| compound | symmetry | theory | formation enthalpy [eV/atom] |
|---|---|---|---|
| PtSnO6C | No. 31 | r²SCAN+rVV10 | -1.3 |
| ScSiCN | P63mc | r2SCAN | -1.1 |
| SnZrMgO4 | No. 14 | r²SCAN+rVV10 | -2.8 |
| TiU2C2 | No. 12 | r2SCAN | -0.5 |
| Cr3NiO6 | No. 7 | r²SCAN+U | -2.0 |
| SnCo2Ge | No. 14 | r2SCAN | 0.0 |
| W3Fe2O12 | No. 7 | r²SCAN+U | -2.0 |
| FeVO3 | R3c | r²SCANh | -2.3 |
| FeSrSi2O6 | No. 15 | r²SCAN+U | -2.9 |
| Li2HgS2 | I4/mmm | r²SCANh | -1.0 |
| YPtTiTe5 | C2/m | r²SCAN+rVV10 | -0.9 |
| ThFeMnCaO6 | No. 4 | r2SCAN | -2.8 |